Computed values

Within transition-state theory on optB88-vdW//r2SCAN+rVV10, the reaction Mo(cht)(CO)3 → Mo(cht)(CO)2* + CO (Mo(cht)(CO)3 = tricarbonyl(cycloheptatriene)molybdenum) at a full inhibitor layer of acetylacetone (enol) (bound by Hacac + OH* → C5H7O2* + H2O; 3.6 per nm²) on amorphous Al2O3 surface bearing 7.2 OH groups per nm² (cell footprint 1.11 nm², gas pressure set to 10 Pa) (remark: not checked against measurements; a surface atom is drawn up, over an unknown barrier; an unconfirmed saddle; one patch of a glass that a learned potential made; the slab has a lower form; with estimated vibrations) is found to have a lg(r_net / s⁻¹) per site, competing pathways excluded, T = 150 °C of -23.5, a lg(r_net / s⁻¹) per site, competing pathways excluded, T = 250 °C of -19.4 and a lg(r_net / s⁻¹) per site, competing pathways excluded, T = 350 °C of -16.6.
The reaction Ru(tmm)(CO)3 → Ru(tmm)(CO)2* + CO (Ru(tmm)(CO)3 = tricarbonyl(trimethylenemethane)ruthenium) at a full inhibitor layer of acetic acid (bound by AcOH + OH* → C2H3O2* + H2O; 4.1 per nm²), less one molecule per cell, on amorphous TiO2 with 4.1 OH per nm² (1.46 nm² cell, gas at 10 Pa) was studied in transition-state theory on optB88-vdW//r2SCAN+rVV10 (remark: not checked against measurements; from a constrained structure, not a true saddle; one patch of a glass that a learned potential made; with estimated vibrations), where its lg(r_net / s⁻¹) per site, competing pathways excluded, T = 150 °C equals -10.4, its lg(r_net / s⁻¹) per site, competing pathways excluded, T = 250 °C equals -8.6 and its lg(r_net / s⁻¹) per site, competing pathways excluded, T = 350 °C equals -7.3.
The reaction Hf(NMe2)4 → Hf(NMe2)3* + NMe2* (Hf(NMe2)4 = tetrakis(dimethylamido)hafnium) at a full inhibitor layer of butylphosphonic acid (bound by BuPO3H2 → PC4H10O3* + ½ H2; 5.4 per nm²) on bare W(110) slab (cell footprint 1.48 nm², gas pressure set to 10 Pa) was studied in transition-state theory on optB88-vdW//r2SCAN+rVV10 (remark: not checked against measurements; a structure isn't fully relaxed; a surface atom is drawn up, over an unknown barrier; from a constrained structure, not a true saddle; its electronic state is in doubt; the final products' energy is unknown; the inhibitors move aside, over an unknown barrier; with estimated vibrations), where its lg(r_net / s⁻¹) per site, competing pathways excluded, T = 150 °C equals -132.8, its lg(r_net / s⁻¹) per site, competing pathways excluded, T = 250 °C equals -108.8 and its lg(r_net / s⁻¹) per site, competing pathways excluded, T = 350 °C equals -92.4.
Within transition-state theory on optB88-vdW//r2SCAN+rVV10, the reaction Hf(OtBu)4 → C16H35HfO4* + H* (by C-H scission; Hf(OtBu)4 = tetrakis(tert-butoxo)hafnium) at a full inhibitor layer of aniline (bound by aniline → C6H6N* + ½ H2; 1.9 per nm²) on bare Ru(0001) (1.57 nm² cell, gas at 10 Pa) (remark: not checked against measurements; assumes that the H is carried off; with estimated vibrations) is found to have a lg(r_net / s⁻¹) per site, competing pathways excluded, T = 150 °C of -1.6, a lg(r_net / s⁻¹) per site, competing pathways excluded, T = 250 °C of -2.0 and a lg(r_net / s⁻¹) per site, competing pathways excluded, T = 350 °C of -2.6.
The reaction [C2H3O2]* + Hf(NEtMe)4 → NEtMe* + [C2H3O2]Hf(NEtMe)3 (Hf(NEtMe)4 = tetrakis(ethylmethylamido)hafnium) at a full inhibitor layer of acetic acid (bound by AcOH + OH* → C2H3O2* + H2O; 3.4 per nm²), less one molecule per cell, on amorphous SiO2 with 4.1 OH per nm² (1.45 nm² cell, gas at 10 Pa) was studied in transition-state theory on rev-vdW-DF2//r2SCAN+rVV10 (remark: not checked against measurements; from a constrained structure, not a true saddle; one patch of a glass that a learned potential made; the slab has a lower form; with estimated vibrations), where its lg(r_net / s⁻¹) per site, competing pathways excluded, T = 150 °C equals -7.9, its lg(r_net / s⁻¹) per site, competing pathways excluded, T = 250 °C equals -7.9 and its lg(r_net / s⁻¹) per site, competing pathways excluded, T = 350 °C equals -7.9.
Within transition-state theory on ωB97M-V//r2SCAN+rVV10, the reaction N-H* + SiMe2Cl2 → N-SiMe2Cl* + HCl (SiMe2Cl2 = dichlorodimethylsilane) on amorphous Si3N4 with 4.3 NH2 and 4.3 NH per nm² (1.16 nm² cell, gas at 10 Pa) (remark: r2SCAN+rVV10 missed its lab check on sticking probabilities; its edge-sharing tetrahedra may be unusually reactive; one patch of a glass that a learned potential made; other bonds change too; the adsorbed by-product has given its proton to another atom; the slab has a lower form) is found to have a lg(r_net / s⁻¹) per site, competing pathways excluded, T = 150 °C of -1.4, a lg(r_net / s⁻¹) per site, competing pathways excluded, T = 250 °C of -1.3, a lg(r_net / s⁻¹) per site, competing pathways excluded, T = 350 °C of -1.2 and a lg(r_net / s⁻¹) per site, competing pathways excluded, T = 450 °C of -1.1.
Within transition-state theory on rev-vdW-DF2//r2SCAN+rVV10, the reaction Ru(PhEt)(Et-chd) → Ru(PhEt)* + Et-chd (Ru(PhEt)(Et-chd) = (1-ethyl-1,4-cyclohexadiene)(ethylbenzene)ruthenium) on Cu2O(100) surface bearing 5.6 bridging OH groups per nm², representing the native oxide of copper (cell footprint 1.43 nm², gas pressure set to 10 Pa) (remark: this method missed its lab check on sticking probabilities; a higher saddle may lie on the way; a lower path may exist; crowded by its periodic images; with estimated vibrations) is found to have a lg(r_net / s⁻¹) per site, competing pathways excluded, T = 150 °C of -22.2, a lg(r_net / s⁻¹) per site, competing pathways excluded, T = 250 °C of -18.5, a lg(r_net / s⁻¹) per site, competing pathways excluded, T = 350 °C of -15.9 and a lg(r_net / s⁻¹) per site, competing pathways excluded, T = 450 °C of -14.1.
The reaction N-H* + PH3 → N-PH2* + H2 on amorphous Si2N2O with 1.7 NH2, 3.4 OH and 3.4 NH per nm² (1.18 nm² cell, gas at 10 Pa) was studied in transition-state theory on HSE06-D3(BJ)//r2SCAN+rVV10 (remark: r2SCAN+rVV10 missed its lab check on sticking probabilities; its edge-sharing tetrahedra may be unusually reactive; one patch of a glass that a learned potential made; the slab has a lower form), where its lg(r_net / s⁻¹) per site, competing pathways excluded, T = 150 °C equals -23.9, its lg(r_net / s⁻¹) per site, competing pathways excluded, T = 250 °C equals -19.3, its lg(r_net / s⁻¹) per site, competing pathways excluded, T = 350 °C equals -16.2 and its lg(r_net / s⁻¹) per site, competing pathways excluded, T = 450 °C equals -13.9.
The reaction H2 → H* + H* (on the surface's metal atoms) on clean TiN(100) (cell footprint 1.16 nm², gas pressure set to 10 Pa) was studied in transition-state theory on r2SCAN+rVV10 (remark: this method missed its lab check on barriers; assumes that the H is carried off), where its lg(r_net / s⁻¹) per site, competing pathways excluded, T = 150 °C equals -8.3, its lg(r_net / s⁻¹) per site, competing pathways excluded, T = 250 °C equals -6.1, its lg(r_net / s⁻¹) per site, competing pathways excluded, T = 350 °C equals -4.6 and its lg(r_net / s⁻¹) per site, competing pathways excluded, T = 450 °C equals -3.5.
The reaction [C6H6N]* + Hf(NO3)4 → NO3* + [C6H6N]Hf(NO3)3 at a full inhibitor layer of aniline (bound by aniline → C6H6N* + ½ H2; 5.4 per nm²), less one molecule per cell, on bare Cu(111) (1.48 nm² cell, gas at 10 Pa) was studied in transition-state theory on r2SCAN+rVV10 (remark: not checked against measurements; a higher saddle may lie on the way; a surface atom is drawn up, over an unknown barrier; an unconfirmed saddle; with estimated vibrations), where its lg(r_net / s⁻¹) per site, competing pathways excluded, T = 150 °C equals -28.3, its lg(r_net / s⁻¹) per site, competing pathways excluded, T = 250 °C equals -23.1 and its lg(r_net / s⁻¹) per site, competing pathways excluded, T = 350 °C equals -19.5.
The reaction PCl3 → PCl2* + Cl* on amorphous HfO2 surface bearing 6.7 OH groups per nm² (cell footprint 1.19 nm², gas pressure set to 10 Pa) was studied in transition-state theory on ωB97M-V//r2SCAN+rVV10 (remark: r2SCAN+rVV10 missed its lab check on sticking probabilities; an unconfirmed saddle; one patch of a glass that a learned potential made; other bonds change too; the product can fall back, so it assumes a further step that takes 1 s; with estimated vibrations), where its lg(r_net / s⁻¹) per site, competing pathways excluded, T = 150 °C equals 2.7, its lg(r_net / s⁻¹) per site, competing pathways excluded, T = 250 °C equals 1.9, its lg(r_net / s⁻¹) per site, competing pathways excluded, T = 350 °C equals 1.4 and its lg(r_net / s⁻¹) per site, competing pathways excluded, T = 450 °C equals 0.9.
Within transition-state theory on rev-vdW-DF2//r2SCAN+rVV10, the reaction MoCl5 → MoCl4* + Cl* at a full inhibitor layer of 3-hexyne (bound by hexyne → C6H9* + ½ H2; 3.0 per nm²) on bare Pt(111) slab (cell footprint 1.67 nm², gas pressure set to 10 Pa) (remark: not checked against measurements; a surface atom is drawn up, over an unknown barrier; an unconfirmed saddle; each molecule is taken to wait as the bound ion; the adsorbed precursor is ionized, so this holds only at about one per cell; the product can fall back, so it assumes a further step that takes 1 s; with estimated vibrations) is found to have a lg(r_net / s⁻¹) per site, competing pathways excluded, T = 250 °C of -20.4, a lg(r_net / s⁻¹) per site, competing pathways excluded, T = 400 °C of -18.8 and a lg(r_net / s⁻¹) per site, competing pathways excluded, T = 550 °C of -17.9.
Within transition-state theory on rev-vdW-DF2//r2SCAN+rVV10, the reaction MoCp2H2 → MoH(C5H5)2* + H* (MoCp2H2 = bis(cyclopentadienyl)dihydridomolybdenum) at a full inhibitor layer of acetic acid (bound by AcOH → C2H3O* + O* + ½ H2; 3.9 per nm²), less one molecule per cell, on bare Mo(110) slab (cell footprint 1.54 nm², gas pressure set to 10 Pa) (remark: not checked against measurements; a higher saddle may lie on the way; an unconfirmed saddle; assumes that the H is carried off; the inhibitors move aside, over an unknown barrier; with estimated vibrations) is found to have a lg(r_net / s⁻¹) per site, competing pathways excluded, T = 150 °C of 4.1, a lg(r_net / s⁻¹) per site, competing pathways excluded, T = 250 °C of 3.5 and a lg(r_net / s⁻¹) per site, competing pathways excluded, T = 350 °C of 2.8.
Within transition-state theory on HSE06-D3(BJ)//r2SCAN+rVV10, the reaction O-H* + Ru(dmbd)(CO)3 → O-Ru(CO)3(dmbd·H)* (Ru(dmbd)(CO)3 = tricarbonyl(2,3-dimethylbutadiene)ruthenium) on hydroxylated monoclinic ZrO2(-111) facet bearing 4.5 bridging OH groups per square nanometer (cell footprint 1.33 nm², gas pressure set to 10 Pa) (remark: r2SCAN+rVV10 missed its lab check on sticking probabilities; a higher saddle may lie on the way; a lower path may exist; the product can fall back, so it assumes a further step that takes 1 s; with estimated vibrations) is found to have a lg(r_net / s⁻¹) per site, competing pathways excluded, T = 150 °C of -10.8, a lg(r_net / s⁻¹) per site, competing pathways excluded, T = 250 °C of -11.9, a lg(r_net / s⁻¹) per site, competing pathways excluded, T = 350 °C of -12.6 and a lg(r_net / s⁻¹) per site, competing pathways excluded, T = 450 °C of -13.1.
The reaction Si-H* + BuSH → Si-SBu* + H2 (BuSH = butanethiol) on H-passivated 4H-SiC(0001) with one H atom per top-layer Si (cell footprint 0.98 nm², gas pressure set to 10 Pa) was studied in transition-state theory on HSE06-D3(BJ)//r2SCAN+rVV10 (remark: r2SCAN+rVV10 missed its lab check on sticking probabilities; on the hexagonally stacked one of this polytype's two terraces), where its lg(r_net / s⁻¹) per site, competing pathways excluded, T = 150 °C equals -20.4, its lg(r_net / s⁻¹) per site, competing pathways excluded, T = 250 °C equals -16.6, its lg(r_net / s⁻¹) per site, competing pathways excluded, T = 350 °C equals -14.0 and its lg(r_net / s⁻¹) per site, competing pathways excluded, T = 450 °C equals -12.1.
The reaction C5H13O2Si* + H* → C3H8 + C2H6O2Si* at a full inhibitor layer of trimethoxy(propyl)silane (bound by Si(nPr)(OMe)3 + H* → SiC5H13O2* + CH4O; 1.6 per nm²) on amorphous Ta2O5 surface bearing 4.7 OH groups per nm² (lateral cell area: 1.27 nm²) was studied in transition-state theory on HSE06-D3(BJ)//r2SCAN+rVV10 (remark: r2SCAN+rVV10 missed its lab check on layers' densities and losses; one patch of a glass that a learned potential made; the loss may only thin the layer; the slab has a lower form; with estimated vibrations), where its lg(r_net / s⁻¹) per site, competing pathways excluded, T = 150 °C equals -8.6, its lg(r_net / s⁻¹) per site, competing pathways excluded, T = 250 °C equals -4.4, its lg(r_net / s⁻¹) per site, competing pathways excluded, T = 350 °C equals -1.6 and its lg(r_net / s⁻¹) per site, competing pathways excluded, T = 450 °C equals 0.5.